Calculated properties

DFT (r2SCAN) run on intermetallic FeNi3 (P63/mmc) finished: largest atomic magnetic moment = 3.17 μB, magnetization = 1.41 T, modulus of the electron spin polarization P(EF) = 60 %, ferromagnetic stabilization energy relative to the lowest competing magnetic order = 87 meV per magnetic atom [experimental value: FeNi3 (Cu3Au type (L1_2), Pm-3m): ordered moment 2.97 μB (for Fe, 298 K, neutron diffraction and magnetization); FeNi3 (Cu3Au type, Pm-3m): saturation magnetisation 1.257 T (ordered, approximate)]
DFT (r2SCAN) run on Gd2AlO3N (I4mm) finished: largest atomic magnetic moment = 6.85 μB, magnetization = 0.00 T, ferromagnetic stabilization energy relative to the lowest competing magnetic order = -3 meV per magnetic atom
DFT (r2SCAN) run on Pd3Cu (I4/mmm) (remark: the magnetic order is undecided) finished: largest atomic magnetic moment = 0.21 μB, magnetization = 0.11 T, modulus of the electron spin polarization P(EF) = 13 %, ferromagnetic stabilization energy relative to the lowest competing magnetic order = 1 meV per magnetic atom
hybrid DFT (HSE06) run on Cu2O3 (R-3c) finished: largest atomic magnetic moment = 1.05 μB, magnetization = 0.00 T, ferromagnetic stabilization energy relative to the lowest competing magnetic order = -52 meV per magnetic atom
DFT (r2SCAN) run on spinel cobalt chromite (Fd-3m) finished: largest atomic magnetic moment = 2.42 μB, magnetization = 0.49 T, ferromagnetic stabilization energy relative to the lowest competing magnetic order = -83 meV per magnetic atom [experimental value: saturation moment per atom 0.0257 μB (spinel, 0 K)]
DFT (r2SCAN) run on Fe7B2 (iron boride) (Cmmm) finished: largest atomic magnetic moment = 2.82 μB, magnetization = 2.21 T, modulus of the electron spin polarization P(EF) = 18 %, ferromagnetic stabilization energy relative to the lowest competing magnetic order = 21.3 meV per magnetic atom
r²SCAN+U run on Mg6V2O9 (P-31m) (remark: the magnetic order is undecided) finished: largest atomic magnetic moment = 1.57 μB, magnetization = 0.28 T, ferromagnetic stabilization energy relative to the lowest competing magnetic order = 0.0 meV per magnetic atom
DFT (r2SCAN) run on Mn4Co4Rh4SnSb3 (P-43m) finished: largest atomic magnetic moment = 3.83 μB, magnetization = 1.15 T, modulus of the electron spin polarization P(EF) = 97 %, ferromagnetic stabilization energy relative to the lowest competing magnetic order = 125 meV per magnetic atom
DFT (r2SCAN) run on ZrCrGe (zirconium chromium germanide) (Pnma) finished: largest atomic magnetic moment = 2.97 μB, magnetization = 0.00 T, modulus of the electron spin polarization P(EF) = 0.00 %, ferromagnetic stabilization energy relative to the lowest competing magnetic order = -210 meV per magnetic atom
DFT (r2SCAN) run on Sr5GdYAl(BNO2)(BO3)5 (P1) (remark: the magnetic order is undecided) finished: largest atomic magnetic moment = 6.89 μB, magnetization = 0.21 T, ferromagnetic stabilization energy relative to the lowest competing magnetic order = 0.0 meV per magnetic atom
DFT (r2SCAN) run on LiSc6RhBr12 (R-3) finished: largest atomic magnetic moment = 0.18 μB, magnetization = 0.00 T, ferromagnetic stabilization energy relative to the lowest competing magnetic order = -3 meV per magnetic atom
r²SCAN+rVV10 run on AcO (actinium oxide) (F-43m) finished: largest atomic magnetic moment = 0.06 μB, magnetization = 0.00 T
DFT (r2SCAN) run on Gd24Ga8O47 (gadolinium gallium oxide) (Pm) (remark: the magnetic order is undecided) finished: largest atomic magnetic moment = 6.87 μB, magnetization = 0.44 T, ferromagnetic stabilization energy relative to the lowest competing magnetic order = -3 meV per magnetic atom
DFT (r2SCAN) run on intermetallic Sc6AgPb (P-6m2) (remark: the magnetic order is undecided) finished: largest atomic magnetic moment = 0.37 μB, magnetization = 0.18 T, modulus of the electron spin polarization P(EF) = 78 %, ferromagnetic stabilization energy relative to the lowest competing magnetic order = 1 meV per magnetic atom
DFT (r2SCAN) run on intermetallic TaFe4Al2 (R-3m) finished: largest atomic magnetic moment = 2.65 μB, magnetization = 0.00 T, modulus of the electron spin polarization P(EF) = 0.00 %, ferromagnetic stabilization energy relative to the lowest competing magnetic order = -29 meV per magnetic atom
r²SCAN+U run on Sr2GaCrO6 (strontium gallium chromium oxide) (Fm-3m) finished: largest atomic magnetic moment = 1.02 μB, magnetization = 0.10 T, ferromagnetic stabilization energy relative to the lowest competing magnetic order = 14 meV per magnetic atom
DFT (r2SCAN) run on intermetallic Fe3Hg (P42/mcm) finished: largest atomic magnetic moment = 3.00 μB, magnetization = 1.71 T, modulus of the electron spin polarization P(EF) = 60 %, ferromagnetic stabilization energy relative to the lowest competing magnetic order = 54 meV per magnetic atom
hybrid DFT (HSE06) run on Lu3GeV7WO24 (P1) (remark: the magnetic order is undecided) finished: largest atomic magnetic moment = 1.49 μB, magnetization = 0.17 T, ferromagnetic stabilization energy relative to the lowest competing magnetic order = 0.0 meV per magnetic atom
DFT (r2SCAN) run on Sr11CaGdBi11Cu12S36 (Pm) (remark: the magnetic order is undecided) finished: largest atomic magnetic moment = 6.96 μB
DFT (r2SCAN) run on intermetallic Fe5Pt3 (Cmmm) finished: largest atomic magnetic moment = 3.22 μB, magnetization = 1.77 T, modulus of the electron spin polarization P(EF) = 54 %, ferromagnetic stabilization energy relative to the lowest competing magnetic order = 91 meV per magnetic atom
DFT (r2SCAN) run on GdPaHf6O16 (P1) (remark: the magnetic order is undecided) finished: largest atomic magnetic moment = 6.81 μB, magnetization = 0.28 T, ferromagnetic stabilization energy relative to the lowest competing magnetic order = 0.0 meV per magnetic atom
hybrid DFT (HSE06) run on Mg9Ni6Ga4O21 (magnesium nickel gallium oxide) (Cm) finished: largest atomic magnetic moment = 1.69 μB, magnetization = 0.00 T, ferromagnetic stabilization energy relative to the lowest competing magnetic order = -37 meV per magnetic atom
r²SCANh run on Ni7MnO8 (Fm-3m) finished: largest atomic magnetic moment = 4.15 μB, magnetization = 0.24 T, ferromagnetic stabilization energy relative to the lowest competing magnetic order = -110 meV per magnetic atom
r²SCANh run on ZnNbF6 (zinc niobium fluoride) (R-3) (remark: the magnetic order is undecided) finished: largest atomic magnetic moment = 0.48 μB, magnetization = 0.00 T, ferromagnetic stabilization energy relative to the lowest competing magnetic order = 0.0 meV per magnetic atom